Calculated properties

Calculations on Nb6Mo2CoNi3Cu4 (space group Fmm2) with SevenNet-l3i5 (machine-learned potential) (remark: doubtful: it relaxed to a cell whose proportions differ from the given one's by over 8%) yield a mixing enthalpy with respect to P4mm Nb3MoCo2Cu2 and P4mm Nb3MoNi2Cu2 of -2.607 meV atom⁻¹.